Computed values

crystal	case	theory	remark	E_seg relative to the same defect in bulk NiSi2 (negative = bound) [eV]
diffusion of the interstitial F along the coincidence interface of Si-terminated NiSi2(111) with Ti-terminated TiN(111)	matched at 7:12 surface cells, rotated by 10.9°, TiN strained by -2.8% and -2.8%	RPBE	the same calculation in r2SCAN missed its lab check; an idealized interface	-2.26
diffusion of the pair of substitutional Al and a vacancy on Si sites along the Σ5 (310)[001] symmetric tilt grain boundary in fluorite NiSi2	-	RPBE	not checked against measurements	0.20